We ran HSE06 on BaPt3P2 in C2/m and found that its calculated direct band gap is 0.24 eV.